At the MACE-MPA-0 (machine-learned potential) level, strontium tin ruthenium oxide (Sr2SnRuO6) (I4/m) shows a lowest optical phonon frequency at Γ (imaginary shown as negative) of -70.90 cm⁻¹.
According to GW (G0W0 from LDA), InGa2P3 (P3m1) (+1% biaxial strain in the (0001) plane) has a calculated band gap of 1.58 eV.
According to optB88-vdW, 1T-NbSe2 (P-3m1) (remark: without LO-TO splitting) has a highest phonon wavenumber at q = 0 (without LO–TO splitting) of 294 cm⁻¹.
According to DFT-PBE, cadmium magnesium tin oxide (CdMgSn2O6) (R3) ((11-20) in-plane biaxial strain of -1.2%) has a V/N of 12.4 A^3/atom.
At the SevenNet-l3i5 (machine-learned potential) level, GeSi3 (Cm) (+1% axial strain in the [100] direction) shows a strain energy per atom of 0.767 meV per atom and a tension-positive uniaxial stress of 1.157 GPa.
According to DFT-PBE, thallium silver titanium fluoride (Tl2AgTiF6) (Fm-3m) (remark: doubtful: the cells may be in different spin or electronic states, so their differences needn't come from the stated change) has a theoretical density of 6.011 g cm⁻³, an avg. NN distance r_NN of 2.248 Å, a cell length a of 9.085 Å and an average Tl-site bond length (12 nearest neighbors) of 3.232 Å.
At the revPBE level, intermetallic Co3Pt2Ni3 (Pm) (+4.5% axial strain in the [010] direction) shows a net magnetic moment μ of 0.99 μ_B/atom.
At the MACE-MPA-0 (machine-learned potential) level, tin germanide (Sn5Ge3) (P-43m) ((001) in-plane biaxial strain of +2.4%) shows a strain energy per atom of 4.372 meV per atom and a direction-averaged in-plane stress σ_ip (positive for tension) of 0.946 GPa.